DFT results

Formula; Case; Functional; Remark; Harmonic O–H stretch wavenumber [1/cm]; d_O-H [angstrom]; Bader net charge on hydrogen [e]
H interstitial in an amorphous Ga-Sn mixed oxide (Ga:Sn = 1:1 by moles of metal); charge -1, as a hydroxyl whose O is bonded to Ga at 1.80 Å, with the next O 2.24 Å from H; r²SCAN; "a learned potential made the glass; this method's wavenumbers just missed their lab check"; 3659; 0.970; 0.59